Calculated properties

r²SCAN+rVV10 run on B3-type AlN with cation-site occupancies of 12.5% Sr and 12.5% Hf, fully relaxed, single Al₃₆Sr₆Hf₆N₄₈ SQS (remark: the same calculation in HSE06 missed its lab check) finished: calculated VBM–CBM gap (counting any defect levels) = 1.96 eV
DFT (PBEsol) run on C diffusion along the (21-31) twin boundary in hcp Ru (remark: the same calculation in r2SCAN missed its lab check) finished: ΔE for moving the solute from its most stable bulk Ru site to the segregation site (negative = downhill) = -1.57 eV
DFT (PBEsol) run on 6-atom Sn cluster on clean TiSi₂(001) in the C54 structure, unreacted with the surface (remark: the same calculation in r2SCAN+rVV10 missed its lab check; the thin slab distorts; the surface is metastable, as it has a lower form) finished: heaped or upright minus flat-lying energy difference = 0.87 eV
G0W0@ωB97X-D3(BJ)//ωB97X-D3(BJ) run on gaseous BMe2(CH2tBu), name: dimethyl(neopentyl)borane finished: vertical ionization energy from occupied level 13 (counted from the HOMO, degenerate levels as one) = 17.9 eV
r²SCAN on HSE06 geometries run on ordered Hf₀.₅Zr₀.₅O₂ (space group Pc), complex formed by a carbon-on-oxygen substitution and an yttrium-on-zirconium substitution, polar orthorhombic phase, Hf and Zr in alternate (001) planes, charge 0, spin 1/2, on the O site with 2 Hf and 1 Zr at a mean 2.11 Å, about C1 symmetry, nucleus: O with 1 C at 1.42 Å, 2 Hf at 2.10 to 2.88 Å and 1 Zr at 2.19 Å, 1.42 Å from the atom with the most spin (remark: this charge is never the stable one) finished: ¹⁷O quadrupole coupling constant = -6.91 MHz, site spin magnetisation (Voronoi-cell integration) = 0.133 electrons
one-shot HSE06 on r²SCAN+rVV10 orbitals and geometries run on substrate-free TiO₂ film (tetragonal rutile, P42/mnm) with (101) orientation and 6 layers of cations, 2×1 lateral cell, per face 1 × 3 O taken out and 1 × 2 N put in their place, per 50 Å² cell (remark: not checked against measurements) finished: E_surf (mean of both faces, relative to the crystal and free NH3 and H2O at 0 K) = 1.95 J/m², ΔE_rxn for the bare film reacting with NH₃ to release H₂O, per 3 O exchanged for 2 N (negative = exothermic) = 2.634 eV, change in ionization potential relative to the bare film (from the bulk VBM, averaged over both surfaces) = 0.51 eV
HSE06 on r²SCAN geometries run on amorphous oxide of Ga and Zn in the atomic ratio 1:2, H atom (of a hydroxyl; nearest O at 0.993 and 1.67 Å; its O has Ga at 1.88 Å (which has 4 O), Zn at 1.96 Å (4 O)) at interstitial H (charge +1; as a hydroxyl; nearest metals Zn at 2.4 Å, Ga at 2.4 Å, Zn at 2.5 Å, Zn at 2.7 Å and Ga at 2.9 Å) (remark: such values missed their lab check, which had only other elements; a learned potential made the glass) finished: C_Q(²H) = 0.207 MHz, electric-field-gradient (EFG) asymmetry η = 0.11
rev-vdW-DF2 run on atomic H adsorbed on Al-terminated γ-TiAl(110) precovered with 4.4 Al(CH3) per nm², simulation cell of 1.37 nm² in the surface plane (remark: this method missed its lab check on clean surfaces) finished: energy of formation from H₂(g) = 0.00 eV, adsorption energy difference from the bare surface (positive if weaker) = 0.57 eV